Comparing methods with experiment: cohesive energy

ThS (Fm-3m). Calculations give 6.79 eV/atom with r2SCAN+rVV10, 6.53 eV/atom with DFT (PBE) and 6.49 eV/atom with DFT (r2SCAN). Measurements give 6.55 eV per atom (heat of atomization).

AgInTe2 (I-42d). Calculations give 2.83 eV/atom with DFT (r2SCAN), 2.71 eV/atom with DFT (PBE) and 3.03 eV/atom with r2SCAN+rVV10. In the lab it is 2.68 eV per atom (mass spectrometry).

beta-Co. Calculations give 4.99 eV/atom with r2SCAN+rVV10, 4.73 eV/atom with DFT (r2SCAN) and 5 eV/atom with DFT (PBE). In the lab it is 440 kJ/mol, or 4.56 eV per atom (fcc, heat of atomization at 298 K) and 98.7 kcal/mol, or 4.28 eV per atom (heat of sublimation at melting point).

InF3 (R-3c). Calculations give 3.94 eV/atom with DFT (PBE), 3.85 eV/atom with the RPA on formation and cohesion (on r2SCAN's orbitals), 4.1 eV/atom with diffusion Monte Carlo on cohesion (with LDA's fixed nodes), 4.06 eV/atom with DFT (r2SCAN) and 4.033 eV/atom with AFQMC on cohesion (with the RPA's size correction). Measurements give 4.31 eV per atom (heats of formation).

hcp Y (P63/mmc). Calculations give 4.19 eV/atom with DFT (PBE), 4.34 eV/atom with r2SCAN+rVV10 and 4.12 eV/atom with DFT (r2SCAN). Experiment gives 4.37 eV per atom (hexagonal), 103 kcal/mol, or 4.47 eV per atom (298 K) and 424.7 kJ/mol, or 4.402 eV per atom (enthalpy of sublimation).

hexagonal InN. Calculations give 3.84 eV/atom with AFQMC, on the r2SCAN structure, 3.66 eV/atom with RPA, on the r2SCAN structure, 3.87 eV/atom with r2SCAN+rVV10, 3.66 eV/atom with the RPA on formation and cohesion (on r2SCAN's orbitals) and 3.69 eV/atom with DFT (r2SCAN). In the lab it is 3.86 eV per atom (heats of formation), 175 kcal/mol, or 3.79 eV per atom (wurtzite), 3.98 eV per atom (wurtzite) and 3.99 eV per atom (wurtzite).

K2S (Fm-3m). Calculations give 2.84 eV/atom with AFQMC, on the r2SCAN+rVV10 structure, 2.829 eV/atom with AFQMC on cohesion (with the RPA's size correction), 2.68 eV/atom with DFT (PBE), 2.83 eV/atom with diffusion Monte Carlo on cohesion (with LDA's fixed nodes) and 2.82 eV/atom with DFT (r2SCAN). Experiment gives 199.9 kcal/mol, or 2.89 eV per atom (experimental atomization energy per formula unit).

HgCl (I4/mmm). Calculations give 1.45 eV/atom with RPA, on the r2SCAN+rVV10 structure, 1.65 eV/atom with AFQMC, on the r2SCAN+rVV10 structure, 1.59 eV/atom with DFT (r2SCAN) and 1.77 eV/atom with r2SCAN+rVV10. In the lab it is 631.21 kJ/mol for Hg2Cl2, or 1.6355 eV per atom (enthalpy of atomisation at 298 K).